compound	symmetry	experiment	theory	result
cubic perovskite NbKO3	-	NbKO3 (perovskite, Amm2): bulk modulus = 138 GPa	r2SCAN+D3	bulk modulus 199 GPa
pyrite-type NiSe2	Pa-3	formation enthalpy = -108.78 kJ/mol	optB88-vdW	formation energy -0.26 eV/atom